1. Ag$_2$Au$_7$Ga$_2$ in No. 71: DFT-r2SCAN formation energy from the elements -0.10 eV atom⁻¹
2. CsAs$_4$O$_6$I in No. 191: r2SCAN+rVV10 formation energy from the elements -1.42 eV atom⁻¹
3. Mg14ZrSn in P-6m2: DFT-r2SCAN formation energy from the elements -0.01 eV atom⁻¹
4. ordered ScIn$_{0.2}$Ga$_{0.8}$ in No. 123: DFT-r2SCAN formation energy from the elements -0.60 eV atom⁻¹
5. Zr$_2$TiNiPd$_3$As$_4$ in No. 6: DFT-r2SCAN formation energy from the elements -0.86 eV atom⁻¹
6. Cu$_3$Fe$_4$CmO$_{12}$ in No. 204: r2SCAN+U formation energy from the elements -1.59 eV atom⁻¹
7. TlAg2PdBr8 in P2/m: r2SCAN+rVV10 formation energy from the elements -0.43 eV atom⁻¹
8. Ni$_5$Pt$_6$P in No. 71: DFT-r2SCAN formation energy from the elements -0.14 eV atom⁻¹
9. K2LaBiS4 in P2/m: r2SCAN+rVV10 formation energy from the elements -1.58 eV atom⁻¹
10. ScNbRu$_2$ in No. 123: DFT-r2SCAN formation energy from the elements -0.59 eV atom⁻¹
11. Sc3Rh2Si4 in C2/m: DFT-r2SCAN formation energy from the elements -0.98 eV atom⁻¹
12. Ca3AlGe2 in Pnma: DFT-r2SCAN formation energy from the elements -0.62 eV atom⁻¹
13. Ta$_3$AsTe$_3$ in No. 176: DFT-r2SCAN formation energy from the elements -0.46 eV atom⁻¹
14. PbSnGeCl$_6$ in No. 102: r2SCAN+rVV10 formation energy from the elements -1.12 eV atom⁻¹
15. La$_2$MgZn$_2$ in No. 65: DFT-r2SCAN formation energy from the elements -0.27 eV atom⁻¹
16. Ba3CeVS6 in R-3c: r2SCAN+rVV10 formation energy from the elements -2.23 eV atom⁻¹
17. filled skutterudite PrOs$_4$Sb$_{12}$: DFT-r2SCAN formation energy from the elements -0.23 eV atom⁻¹
18. Li4NiMn3(PO4)4 in Pm: r2SCAN+U formation energy from the elements -2.46 eV atom⁻¹
19. MnCo$_3$ in No. 139: DFT-r2SCAN formation energy from the elements -0.11 eV atom⁻¹
20. BaMg$_4$Sn$_3$ in No. 123: DFT-r2SCAN formation energy from the elements -0.46 eV atom⁻¹
21. BaScTe$_2$F in No. 123: r2SCAN+rVV10 formation energy from the elements -2.43 eV atom⁻¹
22. AuRh$_2$S$_4$ in No. 227: DFT-r2SCAN formation energy from the elements -0.46 eV atom⁻¹
23. K$_2$As in No. 166: r2SCAN+rVV10 formation energy from the elements -0.50 eV atom⁻¹
24. MgMn$_5$Cr(PO$_4$)$_6$ in No. 1: r2SCAN+U formation energy from the elements -2.41 eV atom⁻¹
25. C$_{19}$H$_{18}$O in No. 5: r2SCAN+rVV10 formation energy from the elements -0.05 eV atom⁻¹
26. VW$_4$Mo$_4$ in No. 69: DFT-r2SCAN formation energy from the elements -0.05 eV atom⁻¹
27. Y$_4$InTe$_2$ in No. 63: r2SCAN+rVV10 formation energy from the elements -1.02 eV atom⁻¹
28. huntite-type holmium aluminium borate: DFT-r2SCAN formation energy from the elements -3.09 eV atom⁻¹
29. PdCuAl$_2$ in No. 225: DFT-r2SCAN formation energy from the elements -0.57 eV atom⁻¹
30. C$_{16}$H$_{22}$Fe$_3$N$_2$O$_{20}$P$_4$ in No. 2: r2SCAN+rVV10 formation energy from the elements -0.88 eV atom⁻¹
31. Ta2Cr in Cmcm: DFT-r2SCAN formation energy from the elements 0.09 eV atom⁻¹
32. Ca$_2$Au$_3$AlGe$_4$ in No. 115: DFT-r2SCAN formation energy from the elements -0.47 eV atom⁻¹